Computed values

Q: What does PBEsol give for the (1 0 0) TiPdSi2 surface (No. 31) (5.9 Å slab)?
A: The surface energy per unit area is 1.40 J/m2.

Q: What does CHGNet 0.3.0 (machine-learned potential) give for the (11-20) AlCo surface (No. 187) (5.4 Å slab)?
A: The surface energy per unit area is 1.67 J/m2.